{"formula": "a-SiO2 with a surface OH coverage of 4.1 per nm²", "case": "reaction O-H* + Ru(dmpd)2 → O-Ru(dmpd)* + Hdmpd (Ru(dmpd)2 = bis(2,4-dimethylpentadienyl)ruthenium) at a full inhibitor layer of bis(dimethylamino)dimethylsilane (bound by SiMe2(NMe2)2 + H* → SiC4H12N* + C2H7N; 2.1 per nm²), supercell area of 1.45 nm²", "xc": "optB88-vdW//r²SCAN+rVV10", "remark": "not checked against measurements; from a constrained structure, not a true saddle; one patch of a glass that a learned potential made; the slab has a lower form", "ETS relative to the separated reactants [eV]": 0.61, "surface reaction barrier starting from the adsorbed state [eV]": 1.81, "inhibitor-induced shift in transition-state energy (inhibited minus uninhibited surface, each at its best site) [eV]": 0.88}